DFT (r2SCAN) run on a Ga vacancy with added 3 H near the interface of amorphous SiO2 on amorphous InGaZnO4, 2.6 Å into the amorphous InGaZnO4 from interface 1 (remark: one site in one model; one charge is only metastable; includes a wider rearrangement of the stack; the same calculation in HSE06 missed its lab check) finished: defect level (+1/0) above E_V of a-InGaZnO4 = -1.13 eV